We ran SevenNet-l3i5 (machine-learned potential) on BaPtAuBiSb (space group P21/m) and found that its bulk modulus B_0 is 60 GPa.
We ran DFT-r2SCAN on the (11-20) facet of CsReF6 (space group R-3) (film 4.0 angstroms in thickness) and found that its electron affinity χ is 5.3 eV.
We ran r2SCAN+D3(BJ) on In-site Zn in Ti5In2N3 (space group R-3m) (sublattice concentration 1/8) and found that its electronic DOS in a window of about ±0.4 eV centered on the Fermi energy is 0.488 states/eV per atom.
We ran DFT-r2SCAN on the (100) facet of MgCdZn2O4 (space group I-4m2) (film 8.8 angstroms in thickness) and found that its VBM depth below vacuum is 4.6 eV.
We ran TM on MgPtAgGa (space group F-43m) (remark: doubtful) and found that its electronic DOS in a window of about ±0.4 eV centered on the Fermi energy is 0.325 states/eV per atom.
We ran r2SCAN+rVV10 on a neutral Sb vacancy in Al4As3Sb (space group Amm2) (48-atom cell, from the pure elements) and found that its defect formation enthalpy ΔH_f is 3.2 eV.
We ran HLE16 on the (10-11) facet of ZrBr2 (space group R-3) (film 14.5 angstroms in thickness) and found that its electron affinity χ is 5.9 eV.
We ran DFT (LDA) on NiAg2Cu4 (space group I4mm) and found that its electronic DOS in a window of about ±0.2 eV centered on the Fermi energy is 0.365 states/eV per atom.
We ran DFT-HSE06 on a neutral Al antisite on the Se site (site 1 of 4) in GaAl4Se7 (space group Pmn21) (24-atom simulation cell, with respect to the elemental phases) (remark: doubtful: it includes the strain energy of another functional's geometry) and found that its defect formation enthalpy ΔH_f is 1.5 eV.
We ran DFT-r2SCAN on HoNiBi (space group F-43m) and found that its average volume per atom is 23 A^3/atom.
When Pd-site Li (5-fold site) in Ca2RhPd3Ge4 (space group P-4m2) (dopant: Li, 8.33%) is calculated with DFT-r2SCAN, the lattice parameter a is 4.143 Å, the c is 10.70 Å, the doped-site bond distance d_avg, averaged over the 5 nearest neighbours is 2.516 Å and the ΔV_atom/V_atom is -0.048 %.
We ran r2SCAN+SOC on La3In4Ge (space group I4/mcm) (remark: doubtful: the cell's symmetry or starting geometry may have kept it from a lower structure) and found that its electronic DOS in a window of about ±0.4 eV centered on the Fermi energy is 0.613 states/eV per atom.
When Rb5K3Th2Se8 (space group P1) is calculated with DFT (LDA) (remark: doubtful: it includes the strain energy of another functional's geometry), the ΔH_f is -1.4 eV atom⁻¹.
We ran DFT-PBEsol on a sheet of Au2BrI (remark: doubtful) and found that its VBM depth below vacuum is 4.7 eV.
When the (110) facet of SiSn (space group Pnnm) (film thickness: 9.8 Å, termination: H) is calculated with LAK, the electron affinity χ is 3.4 eV.
When the (101) facet of NiCu2Al3 (space group P4/mmm) (film 11.2 angstroms in thickness) is calculated with HSE03, the calculated band gap is 0.0 eV.